DFT results

compound & symmetry & method & remark & Cd$_5$S$_3$Se$_2$–Zn$_5$S$_3$Se$_2$ mixing energy (Immm endmembers as reference) [meV per atom] \\
\hline
Zn$_3$Cd$_2$S$_3$Se$_2$ & No. 71 & r2SCAN & doubtful: the cell and its end members may not have kept one structure & 36.39 \\